According to HSE06 (relaxed in HSE06), nitrogen substituting for oxygen in amorphous indium zinc oxide with In:Zn = 2:1 (at an O site originally bonded to Zn at 2.07 Å, Zn at 2.10 Å, In at 2.17 Å, In at 2.32 Å) (remark: a learned potential made the glass; not checked against measurements, and a related check on crystals missed; one site in one model) has a reaction energy Er for occupying the vacant O site from ½N₂ (charge state going from +2 to -1, electron chemical potential at the CBM, negative if downhill) of 2.11 eV.